Calculated properties

[r²SCAN+rVV10] uncovered Rh(111) surface, reaction Cu(acac)2 → Cu(acac)* + acac* (dissociative adsorption), 0.99 nm² simulation cell (remark: r2SCAN+rVV10's magnetism here may be an artefact): zero-point vibrational contribution to the energy of reaction, with the separated reactants as the zero of energy and the product as the final state = -0.09 eV
[r²SCAN+rVV10] bare amorphous InGaZnO4, reaction Hf(NMe2)3* → Hf(NMe2)2* + NMe2* (further dissociation; following Hf(NMe2)4 → Hf(NMe2)3* + NMe2*; the grafted Hf is bonded to two O of the surface), 1.16 nm² simulation cell (remark: one patch of a glass that a learned potential made; other bonds change too; the initial surface has a lower form): zero-point correction to ΔE_rxn = 0.02 eV
[r²SCAN+rVV10] amorphous SiO2 with 4.1 OH per nm², reaction O-H* + (O)2GaEt* → (O)3Ga* + C2H6 (later ligand exchange; following O-H* + GaEt3 → O-GaEt2* + C2H6 and then O-H* + O-GaEt2* → (O)2GaEt* + C2H6; the grafted Ga is bonded to two O of the surface), 1.45 nm² cell (remark: may be largely strain; one patch of a glass that a learned potential made): zero-point energy correction to the reaction energy to the separated products = -0.04 eV
[r²SCAN+rVV10] uncovered Mo(110) surface, reaction GeH4 → GeH3* + H* (dissociative adsorption), 1.12 nm² simulation cell (remark: other bonds change too): zero-point vibrational contribution to the energy of reaction, with the separated reactants as the zero of energy and the product as the final state = -0.07 eV
[r²SCAN+rVV10] amorphous Al2SiO5, reaction Si-O + HF → Si-F + H-O of one molecule with one Si-O bond, at one 1.58 Å bond picked for a low transition state, with the attacked Si bonded to 4 O, and the leaving O to 1 Si and 1 Al at an angle of 142° to the bond (remark: a learned potential made the glass; other bonds change too; the attacked bond doesn't fully break): zero-point vibrational energy correction to the reaction energy (isolated molecule and bare glass as reactants) = 0.07 eV
[r²SCAN+rVV10] otherwise H-covered Si(001)-2×1, with its top two layers of Ge, reaction Cl* + H* → HCl(g) (recombinative desorption) with one atom from each of two neighbouring top atoms that aren't dimerised (GeH-Cl and GeH-H), 2.36 nm² simulation cell: zero-point energy correction to the reaction energy to the separated products = -0.06 eV
[r²SCAN+rVV10] clean Si(001)-(2×1) with one subsurface Sb atom just below the reaction site, reaction Si2H6(g) → Si2H5* + H* (dissociative adsorption) at the two atoms of one dimer (bare Si and bare Si), 2.36 nm² simulation cell: zero-point vibrational contribution to the energy of reaction, with the separated reactants as the zero of energy and the product as the final state = 0.04 eV
[r²SCAN+rVV10] Cl-terminated Si(001)-(2×1) with rebonded SB steps, reaction SiH2(g) + Cl* → SiH2Cl* (insertion in a surface bond) at a surface Si atom that is rebonded to a step, 4.73 nm² simulation cell (remark: a structure isn't fully relaxed; other bonds change too; the product isn't quite the equation's): zero-point vibrational contribution to the energy of reaction, with the separated reactants as the zero of energy and the product as the final state = 0.12 eV
[r²SCAN+rVV10] amorphous phase of ZrSiO₄, reaction Zr-O + H2O → Zr-OH + H-O of one molecule with one Zr-O bond, at one 2.02 Å bond selected for low product energy, attacked Zr coordinated by 6 O, leaving O by 3 Zr, Zr–O–Zr angles of 92° and 159° to the breaking bond (remark: a learned potential made the glass; other bonds change too; the attacked bond doesn't fully break): zero-point vibrational energy correction to the reaction energy (isolated molecule and bare glass as reactants) = 0.11 eV
[r²SCAN+rVV10] amorphous SiC:H dielectric whose H atomic fraction is 42% (represented by Si₄₀C₄₄H₆₀), reaction Si-H + H2 → Si-H + H2 of one molecule with one Si-H bond, single site chosen for low TS energy, bond length: 1.49 Å, attacked Si coordination: 1 H + 3 C, leaving H coordination: 1 Si (remark: the glass is a bond-switching model; an exchange, so it measures only a rearrangement of the glass): ZPE correction to the reaction energy (relative to the free gas and the empty glass, by-product removed to the gas phase) = 0.00 eV
[r²SCAN+rVV10] bare Ru(0001), reaction TiCl3* → TiCl2* + Cl* (further dissociation; following TiCl4 → TiCl3* + Cl*; the grafted Ti is bonded to three Ru of the surface), 1.01 nm² cell: zero-point correction to ΔE_rxn = 0.01 eV
[r²SCAN+rVV10] HfF₄(100) with one added HfF₄ unit, ligand transfer F* + Hhfac → hfac* + HF, which hands hfac to the added Hf atom (originally bonded to 6 F), in-plane supercell area: 1.52 nm2 (remark: the product has a lower form): ZPE correction to the reaction energy (separated reactants → separated products) = -0.10 eV